Calculated properties

crystal; space group; case; theory; remark; result
Si dangling bond (backed by two O and one Si) with Sb in place of the Si near the interface of SiO2 on Si(001) (model 2); -; 0.9 Å into the amorphous SiO2 from interface 1; r2SCAN meta-GGA; "one site in one model; shallow levels aren't counted"; stable charge across the gap of Si 0.00 e
monoclinic hafnium oxide; -; F_{O}–S_{O} complex, in its lowest form at each charge; HSE06 hybrid DFT; not checked against measurements; "relaxation volume (charge +1, Fermi level at the valence band top) 4.2 Å³; relaxation volume (charge +1, Fermi level at the conduction band bottom) 4.3 Å³; slope of the formation energy with tensile biaxial strain in the (001) plane (charge +1, Fermi level at the valence band top) -260 meV/%; slope of the formation energy with tensile strain under uniaxial stress along [100] (charge +1, Fermi level at the valence band top) 6 meV/%"
platinum dialuminide; No. 225; Sc diffusion via vacancies, on Al's site, paired with a vacancy of Al; r2SCAN meta-GGA; this method missed its lab check; activation energy of diffusion at a fixed vacancy concentration 0.82 eV
thermal ALD of RhSi on Si-terminated MnP-type RhSi(011) (b < a < c) using RhCl3 followed by Si3H8; -; doses: 10 Pa for 2 s then 100 Pa for 10 s, with 5 s purges; a mean-field microkinetic model on RPBE//rev-vdW-DF2 (worse than guessing on published processes); "this model missed its lab check; growth from the precursor alone may be false; some by-products' volatility is assumed; saturation is unsure, as dense layers rebuild the surface; unlimited, CVD-like growth from an endless supply of gas, off the film's composition"; "net Si growth per cycle (200 °C) 0.26 atoms/nm²; net Si growth per cycle (300 °C) 0.70 atoms/nm²"
N_O point defect close to the interface of amorphous Al2O3 on amorphous InGa3Zn2O8; -; 2.5 Å into the amorphous InGa3Zn2O8 from interface 1; HISS; "one site in one model; a metastable level in HSE06; includes a wider rearrangement of the stack; an unsure charge correction; the same calculation in HSE06 missed its lab check"; transition level above valence band of amorphous InGa3Zn2O8 (+3/+2) 2.47 eV
a-MgSiO3; -; one H2O molecule, at one cell's bottleneck, in a ring of 1 Mg, 5 Si and 6 O atoms, centred 1.23 Å from the nearest atom of the undisturbed glass, closest contact H to O 1.51 Å; r²SCAN+rVV10; "a learned potential made the glass; bonds of the glass change; for the intact gas, which may also react with the glass; one of the path's saddles is unconfirmed, so the barrier may be too low; a lower path may be missing"; "length of the hop over the barrier 2.4 Å; largest net move of an atom of the glass in the hop over the barrier 0.8 Å; barrier of that single hop from its shallower side (at coarser settings) 0.57 eV; barrier of that single hop from its deeper side (at coarser settings) 0.81 eV"
OH⁻ attack on Si(OH)3-F in water leading to Si–F cleavage; -; 4 further explicit waters, etchant at 1 mol/L, associative path; ωB97M-V/SMD//B3LYP-D4; this method missed its lab check; "Gibbs energy barrier at 25 °C (largest rise from the reactants or any minimum reached first) 45.9 kJ/mol; log10 of the Eyring rate per bond in s⁻¹ (25 °C, 1 mol/L of etchant) 4.8; log10 of the second-order Eyring rate constant per bond in L mol⁻¹ s⁻¹ (25 °C, dilute limit) 8.9"
a-In–Ga–Zn–O with cation ratio In:Ga:Zn = 10:1:1; -; "O atom (bonded to 4 In; 3.69 Å from the defect) at an O vacancy (charge +2; the missing O was bonded to 4 In; nearest metals In at 2.1 Å, In at 2.2 Å, In at 2.5 Å, In at 2.6 Å and Zn at 3.4 Å)"; r2SCAN meta-GGA; "such values missed their lab check; a learned potential made the glass"; "quadrupole coupling C_Q of ¹⁷O 1.97 MHz; field-gradient asymmetry η 0.79"
amorphous gallium zinc oxide with an atomic Ga:Zn ratio of 1:1; -; "O atom (neighbours Ga at 1.82 Å (which has 4 O), Ga at 1.93 Å (5 O), Zn at 2.01 Å (4 O); 1.91 Å from the defect) at an O vacancy (charge +2; the missing O was bonded to 2 Ga and 1 Zn; nearest metals Zn at 2.1 Å, Ga at 2.1 Å, Ga at 2.5 Å, Ga at 3.1 Å and Ga at 3.7 Å), 1 eV broadening, energy scale calibrated to ZnO's measured peak"; LAK with a full core hole on r²SCAN geometries; "such values missed their lab check; a learned potential made the glass; includes a lasting rearrangement of the glass"; "onset of the O K-edge absorption (where the cross-section reaches 0.25 Mb) 532.18 eV; centroid of the O K-edge absorption (over 528 to 548 eV) 538.56 eV; peak energy of the O K-edge absorption (1st of 2 peaks) 534.5 eV; peak energy of the O K-edge absorption (2nd of 2 peaks) 542.2 eV"
aluminum nitride; -; C_{N}–Li_{Al} complex, charge -2, C3v symmetry, local vibrational mode: the only one, mostly of atoms other than the defect's C and Li, in a phonon gap; PBEsol at r²SCAN's lattice; its lab check passed, but had no case like this; harmonic wavenumber 581 cm-1
shorted SrRuO3(001)/PbTiO3(001)/SrRuO3(001) MFM stack (tetragonal P4mm ferroelectric, RuO2 electrode termination); -; 17 cation planes thick, ending in PbO, cubic perovskite SrRuO3 strained to fit the film, abrupt single-domain model, with La in place of all the outermost cations at its top interface, polarized away from the top interface, planes counted from the interface that the polarization points away from; r²SCAN+rVV10; not checked against measurements; "out-of-plane polar cation-anion offset in cation plane 7 0.38 Å; out-of-plane polar cation-anion offset in cation plane 8 0.29 Å; out-of-plane polar cation-anion offset in cation plane 9 0.38 Å; out-of-plane polar cation-anion offset in cation plane 10 0.29 Å; out-of-plane polar cation-anion offset in cation plane 11 0.38 Å; out-of-plane polar cation-anion offset in cation plane 12 0.29 Å"
single Au adatom at a triangular-microfacet step edge (B step) on the (0001) face of Ti; -; -; transition-state theory on RPBE with PBEsol's prefactor; "the same calculation in r2SCAN+rVV10 missed its lab check on barriers; the prefactor is assumed, and may be tenfold off"; "rate per path of descending the step by exchange (25 °C) 50000 s⁻¹; rate per path of descending the step by exchange (100 °C) 1.6e+06 s⁻¹; rate per path of descending the step by exchange (250 °C) 8.3e+07 s⁻¹; rate per path of descending the step by exchange (400 °C) 7.4e+08 s⁻¹"
one Ta adatom on strained Au(111) (εxx = εyy = +1.5%); -; -; transition-state theory on PBEsol; "not checked against measurements; the adatom is metastable, as it's lower once it enters or rearranges the surface; the prefactor is assumed, and may be tenfold off; only a scale, as the barrier is under 3 kT"; rate per path of hopping in the easiest direction (400 °C) 8.2e+11 s⁻¹
3C-silicon carbide; No. 216; Si-vacancy-assisted migration of Si-site Te, path: the lowest for long-range travel, charge +1; r2SCAN meta-GGA; "a rival form or path lies close; not checked against measurements"; "migration volume (positive if pressure raises the barrier) 12.6 Å³; slope of the migration barrier with tensile biaxial strain in the (001) plane (minimum over orientations) -359 meV/%; slope of the migration barrier with tensile biaxial strain in the (001) plane (maximum over orientations) -91 meV/%; slope of the migration barrier with tensile strain under uniaxial stress along [110] (minimum over orientations) -191 meV/%; slope of the migration barrier with tensile strain under uniaxial stress along [110] (maximum over orientations) 19 meV/%"
hexagonal lanthanum oxide; -; C_{La}, net spin 1 μB at charge +2 and 0 μB at charge +1; HISS; "the same atoms are lower as another defect; such values missed their lab check"; "relaxation energy (charge +2, from the geometry of charge +1) 1.22 eV; Huang Rhys factor (charge +2, from the geometry of charge +1) 47; effective phonon energy (charge +2, along the +2/+1 configuration coordinate) 22 meV; relaxation energy (charge +1, from the geometry of charge +2) 1.46 eV; Huang Rhys factor (charge +1, from the geometry of charge +2) 53; effective phonon energy (charge +1, along the +2/+1 configuration coordinate) 24 meV"
Si dangling bond with one O and two C back-bonds close to the interface between a SiO2 overlayer and 3C-SiC(001); -; 0.8 Å into the 3C-SiC from interface 1, total charge 0, reaction: Si• + H2 → Si-H + H; HSE06 hybrid DFT; "one path at one site in one model; may include a change elsewhere in the stack; the products have a lower arrangement; this method missed its lab check"; energy of the final state relative to the neutral dangling bond alone and H2 in the gas 1.50 eV